Calculated properties

PBE0-D3(BJ)/SMD//B3LYP-D4 predicts that the aqueous cleavage of the Si-N bond of Si(NH2)2F-NHSiH3 (a cluster model of silicon nitride) by HF2⁻ (6 further explicit waters, etchant at 1 mol/L, associative path) (remark: this method missed its lab check) has a G(INT3, adduct) − G(separated reactants) at 25 °C of -37.7 kJ mol⁻¹, a fourth transition-state free energy with respect to infinitely separated reactants (2 hydrogen transfers, 25 °C) of -8.2 kJ mol⁻¹, a relative Gibbs energy of intermediate 4 (adduct, 25 °C, separated reactants taken as zero) of -14.2 kJ mol⁻¹ and a relative free energy ΔG of the Si–N bond-breaking transition state TS5 at 25 °C (separated reactants taken as zero) of 5.3 kJ mol⁻¹. r2SCAN-D4/SMD//B3LYP-D4 gives the aqueous-phase hydrolysis of the Si-O linkage by water in the Si(OH)₂F-OSi(OH)₃ cluster representing SiO₂ (4 further explicit waters, in pure water, associative path) (remark: this method missed its lab check) a G(INT3, adduct) − G(separated reactants) at 25 °C of 37.5 kJ mol⁻¹, a fourth transition-state free energy with respect to infinitely separated reactants (silicon–oxygen bond cleavage, 25 °C) of 44.3 kJ mol⁻¹ and a Gibbs free energy of the product complex relative to the separated reactants at 25 °C of 11.2 kJ mol⁻¹. PBE0-D3(BJ)/SMD//B3LYP-D4 predicts that Si–N bond cleavage by HF together with H₃O⁺ in the silicon nitride cluster model SiF₃-NHSi(NH₂)₃ in aqueous solution (3 further explicit waters, etchant at 1 mol/L, its parts already together, associative path) (remark: this method missed its lab check) has a G(INT3, adduct) − G(separated reactants) at 25 °C of -83.4 kJ mol⁻¹, a relative Gibbs energy of intermediate 4 (adduct, 25 °C, separated reactants taken as zero) of -73.9 kJ mol⁻¹, a relative free energy ΔG of the Si–N bond-breaking transition state TS5 at 25 °C (separated reactants taken as zero) of -65.3 kJ mol⁻¹ and a Gibbs free energy of the product complex relative to the separated reactants at 25 °C of -99.1 kJ mol⁻¹. r2SCAN-D4/SMD//B3LYP-D4 gives the aqueous cleavage of the Si-O bond of Si(OH)F2-OSiH3 (a cluster model of SiO2) by water (4 further explicit waters, in pure water, associative path) (remark: this method missed its lab check) a G(INT3, adduct) − G(separated reactants) at 25 °C of 33.7 kJ mol⁻¹ and a Gibbs free energy of the product complex relative to the separated reactants at 25 °C of 10.7 kJ mol⁻¹.